First-principles data

* WMoSe2Te2, isolated sheet: TM ionization energy 5.0 eV
* tetragonal Ca4CuGa (space group I422): r2SCAN lattice constant a 7.367 Å, lattice constant c 6.590 Å
* monoclinic Ti2Pt2Se7Te (space group Pm), point defect Vac(Se)[0] (site 6 of 7), 24 atoms per supercell: optB88-vdW density of states within about 0.4 eV of the Fermi level 0.460 states/eV per atom
* SrIn2SnO6 (space group R-3), (11-20) surface, 8.3 Å film: HISS+SOC calculated smallest direct gap 4.050 eV
* Ga4Se3S (space group Cm): r2SCAN+D3(BJ) volume 24 Å³/atom
* tetragonal SrPdRhGe2 (space group I-4m2), point defect Ge(Pd)[0], 25 atoms per supercell: r2SCAN+rVV10 density of states within about 0.4 eV of the Fermi level 0.502 states/eV per atom
* Pb2Sn4S3Se3 (space group P2/m), (110) surface, 10.8 Å film: r2SCAN electron affinity 4.2 eV
* (110) tetragonal Zr3Te surface (space group P4/mmm), film 7.8 angstroms in thickness: HISS work function 3.7 eV